DFT results

[r2SCAN-L] Ir2Co7Ni [P3m1], at 20 GPa: magnetization M = 1.26 μB/atom
[EAM (force field)] Ag2Cu3 [I4/mmm]: elastic modulus C44 = 57.89 GPa, Poisson's ratio (Hill) = 0.387, longitudinal acoustic velocity (polycrystalline average) = 4.058 km/s, polycrystalline shear wave velocity = 1.742 km/s, Debye temperature from elastic constants = 241.0 K
[HISS+SOC] LiLu2NbO6 [P2_1/c], +1.6% biaxial strain in the (010) plane, other dimensions held: effective mass of electrons = 1.39 mₑ
[HSE12s] MgHfPtZn [F-43m]: computed energy gap = 0.00 eV
[PBEsol+DMFT] Pb2HfNbO6 [I4/mmm]: highest long-lived on-site d-electron moment in the paramagnetic (PM) phase = 0.366 μB, maximum short-time (τ = 0) d-shell moment = 1.458 μB, mass enhancement m*/m = 1.297
[AK13] CaCoF5 [C2/m]: magnetization M = 0.00 μB/atom
[PBEsol] pyrite-type ZnO2, +3% uniaxial strain along [110]: R(589 nm) = 14.07 %, refractive index at 589 nm = 2.200, extinction coefficient at 589 nm = 0.000, refractive index at 193 nm = 2.146, extinction coefficient at 193 nm = 0.562
[r2SCAN] Cd5BeS3Te3 [Cm], -1.2% biaxial strain in the (001) plane: V/N = 27.4 Å³ per atom
[LDA] Ta3WAs4 [P-1]: computed energy gap = 0.00 eV
[PBEsol+DMFT] Co3PdNi4 [Cm]: computed energy gap = 0.00 eV
[PBEsol] Hf4AlC2Se [P-6m2]: electronic density of states near the Fermi level (within about 0.2 eV) = 0.195 states/eV per atom
[r2SCAN] YbPt [Pm-3m], -1.2% biaxial strain in the (111) plane (remark: doubtful): average Fermi velocity = 0.376 10⁵ m/s
[HSEsol] CoAl2SeO8 [Cmmm], on the lattice of CoAl2TeO8: magnetization M = 0.08 μB/atom
[r2SCAN] In2Al4As5Sb [P3m1], +0.5% biaxial strain in the (0001) plane: effective mass of electrons = 0.10 mₑ
[HSEsol] Ru5NiCu4 [P3m1] (remark: doubtful): highest spin moment of any atom = 1.315 μB
[r2SCAN] TiMoRuIr5 [Pmm2]: enthalpy of formation = -0.53 eV per atom
[PBEsol] Pb2ZrTiO6 [P4/mmm]: directionally averaged hole effective mass (harmonic mean) = 0.432 mₑ, median energy of optical transitions = 5.374 eV
[LDA] MoCu [Pnma] (remark: doubtful: it includes the strain energy of another functional's geometry): energy per atom referenced to the Pmma structure = 9.34 meV per atom
[LDA] FeRh2Te4 [P-1] (remark: doubtful: it includes the strain energy of another functional's geometry): enthalpy of formation = -0.19 eV per atom
[DD-PBE0] C26H20N2O4Se4 [C2/c], on the lattice of C26H20N2O4S4: computed energy gap = 2.07 eV
[r2SCAN] PtNi8 [I4/mmm], spins ferromagnetic: computed energy gap = 0.00 eV
[PBEsol] Sc3N [R-3c], -1% biaxial strain in the (10-10) plane: V/N = 17.3 Å³ per atom
[r2SCAN] LuSbO4 [P2_1/c]: enthalpy of formation = -2.61 eV per atom
[LAK] Na2CuSnCl6 [R3]: electronic density of states near the Fermi level (within about 0.2 eV) = 0.207 states/eV per atom